DFT results

Calculations on substitutional Nb on the Si site in beta-Si₃N₄ (charge -1, spin 1, about Cs symmetry, nucleus: Si with 4 N at 1.69 to 1.75 Å, 3.34 Å from the atom with the most spin, mean of 2 alike) with hybrid DFT (HSE06) (remark: the isotropic part lacks core polarization) yield an isotropic hyperfine constant a(²⁹Si) of -18.9 MHz and an axial spin-dipolar term b of the ²⁹Si A-tensor (A∥ = a_iso + 2b) of -0.81 MHz.

With DD-PBE0 on HSE06 geometries, we obtain for substitutional Sc on the Si site adjacent to interstitial C in 4H-SiC in P6₃mc (4H polytype, charge -2, spin 1/2, on the quasi-cubic site of Si, about Cs symmetry, nucleus: C with 4 Si at 1.86 to 1.94 Å, 2.69 Å from the atom with the most spin, mean of 2 alike) a ¹³C isotropic hyperfine parameter a_iso of 37.6 MHz, a dipolar part of the ¹³C hyperfine interaction, (A∥ − A_iso)/2 of 2.83 MHz and a ∫(ρ↑ − ρ↓) dV over the atom's Voronoi cell of 0.033 electrons.

Calculations on a surface O atom (bonded to H and 2 Ti; level with the adsorbate-free surface's top heavy atom) beside reacted acetylacetone (enol) (split into C5H7O2 (on Ti) and H (on O)) on bare rutile TiO2(110) (coverage 0.87 per nm²) with HSE06 ΔSCF on r2SCAN+rVV10 geometries (remark: other products may be lower) yield an O 1s core ionization energy (relative to the vacuum level of the surface with no adsorbate, calibrated using one experimental peak) of 537.37 eV and an E_B(O 1s) − E_B(substrate O 1s) of 1.23 eV.

Calculations on a •N≡Ga3 dangling bond with an added H, near the interface of Si₃N₄ on GaN(1-100) (distance from interface 1 into the GaN: 0.8 Å) with DFT (r2SCAN) (remark: one site in one model; shallow levels aren't counted; a lower structure may be missing) yield a charge state stable throughout the band gap of GaN of 0.00 e.

With HISS, we obtain for S on Si's site near the interface of pseudomorphic Si0.75Ge0.25 on Si(001) (2.1 Å into the Si from interface 1, at a site bonded to 4 Si) (remark: one site in one model; the same calculation in HSE06 missed its lab check) an effective correlation energy U_eff at charge state +1 of 0.68 eV.

With LAK on r2SCAN geometries, we obtain for an O atom (bonded to 3 Ga; 2.99 Å from the defect) at an O vacancy (charge 0; the missing O was bonded to 1 In and 2 Ga; nearest metals Ga at 1.3 Å, Ga at 1.4 Å, In at 2.6 Å, Ga at 3.3 Å and In at 3.7 Å) in amorphous In-Ga oxide (In:Ga = 1:5) (remark: such values missed their lab check; a learned potential made the glass) a nuclear quadrupole coupling constant C_Q of ¹⁷O of 4.58 MHz.

Calculations on the reaction H2O* → OH* + H* on Ru/Si-terminated CsCl-type RuSi(110) precovered with 13.4 O per nm² (0.97 nm² cell) with rev-vdW-DF2 (remark: the layer has a lower arrangement that the search missed; the surface itself rearranges; the layer rearranges into a higher form than its reference, and a lower one may exist; may include a further rebuilding of the surface) yield a length of the breaking O-H bond in the transition state of 1.23 Å, a magnitude of the TS imaginary frequency with the slab atoms held fixed of 911 cm⁻¹, a net adsorbate charge at the transition state from Bader analysis of -0.31 e and a ZPE correction to the forward barrier of -0.19 eV.

Calculations on polar orthorhombic (Pca21) HfO2 with Sc on 6.25% of the cation sites and compensating vacancies on 1.56% of the O sites ((001) film at -1% biaxial strain, one quasi-random Hf30Sc2O63 cell, uniform polarization reversal through the tetragonal structure) with DFT (r2SCAN) (remark: not checked against measurements) yield a total energy change on polarization reversal with the dopant configuration frozen of 6.1 meV per formula unit and a spontaneous polarization P_s (half the switched charge along c) of 51.7 μC/cm2.

Calculations on adsorbed SiH₃N(CH₃)₂ on a CoSi(100) surface terminated by cobalt and silicon and already carrying 2.6 acetylacetonate ligands per square nanometer (1.56 nm² cell, acac: acetylacetonate) with optB88-vdW//rev-vdW-DF2 (remark: the same calculation in rev-vdW-DF2 missed its lab check on clean surfaces; it may split as it lands) yield an adsorption energy ΔE_ads (exothermic negative) of -0.55 eV.

Calculations on SiBrCl₂* dissociation into SiBrCl* + Cl* on ScSi(010) (Sc/Si termination, c < a < b setting) with optB88-vdW//rev-vdW-DF2 (remark: not checked against measurements) yield a reaction energy at infinite separation of the adsorbed species of -1.26 eV.

With HSE06-D3(BJ)//r2SCAN+rVV10, we obtain for the reaction Sc(NMe3)* + NMe3(g) → Sc(NMe3)2* at a top Sc atom (originally bonded to 5 F) on ScF₃(100), fivefold site (cell area 1.62 nm²) (remark: not checked against measurements; a state may be metastable; includes a rearrangement of the surface) a ΔE_rxn for the ligand-uptake step of 0.96 eV.

Calculations on Mg migration by the interstitial mechanism in Ti2AlN in P63/mmc with DFT (r2SCAN) (remark: a structure wasn't relaxed in its final electronic state) yield a Mg magnetic moment in the lowest-energy configuration of 0 μB, a relaxation volume Ω_rel of the lowest-energy state of 16.9 Å³, a closest Mg-Ti contact in the lowest-energy structure of 2.83 Å and a closest Mg-Al contact in the lowest-energy structure of 2.96 Å.

Calculations on a surface N atom (bonded to 3 Al, and to Si of the adsorbate; 0.1 Å above the adsorbate-free surface's top heavy atom) beside the adsorbed product of the step SiH3(NiPr2) → SiH3* + NiPr2* on clean (10-10) surface of AlN (adsorbed at a surface density of 1.08 × 10¹⁴ per cm²) with r2SCAN on r2SCAN+rVV10 geometries (remark: the product may have lower forms) yield a N Bader charge (ground state) of -2.38 e and a Bader charge of N with the core hole (hole charge included) of -1.77 e.

Calculations on substitutional In on the Sn site adjacent to H in an interstitial position in tetragonal rutile SnO₂ (charge +1, spin 1/2, about C1 symmetry, nucleus: Sn with 6 O at 2.04 to 2.09 Å, 4.78 Å from the atom with the most spin) with r2SCAN on HSE06 geometries (remark: the isotropic part lacks core polarization) yield an a_iso(¹¹⁹Sn) of 31.3 MHz and an anisotropic ¹¹⁹Sn hyperfine coupling constant b (A∥ = a + 2b) of -0.52 MHz.

With r2SCAN molecular dynamics, we obtain for one impact of a neutral 15 eV Ar atom on Si0.5Ge0.5(100)-(2×1), with one Cl on each dimer atom (incident along the normal, on a line that passes 0.53 Å from Cl 2.0 Å above the top and 1.22 Å from Ge at the top, slab at 0 K) (remark: one trajectory, not a mean) a maximum depth d_max of Ar below the topmost host atom (negative above it) of -3.20 Å, a minimum projectile–Cl distance along the trajectory of 1.77 Å, a maximum Si recoil energy in the slab of 0.82 eV, a maximum Ge recoil energy in the slab of 8.91 eV and a maximum Cl recoil energy in the slab of 4.37 eV.

With rev-vdW-DF2, we obtain for H adatom on Al-terminated Al₃Ti(110) at an Al precoverage of 17.1 nm⁻² (A = 1.4 nm²) (remark: this method missed its lab check on clean surfaces) an E_f [reference species: H₂(g)] of 0.05 eV and a change in E_ads with respect to the pristine surface (positive = less strongly bound) of 0.20 eV.